r2SCAN+rVV10 predicts that SiMe3(NEt2) adsorbed on hydroxylated anatase TiO2(001), with 4.7 terminal OH per nm² (molecular adsorption, coverage 0.78 nm⁻²) (remark: the real surface's reconstruction is left out; at best metastable, as a reacted form is lower in r2SCAN+rVV10) has a minimum nonbonded N(ads)···Ti(surf) distance of 3.04 Å, a largest change in d(Si–N) from the free to the adsorbed molecule of 0.051 Å and a largest change in d(C–N) from the free to the adsorbed molecule of 0.021 Å.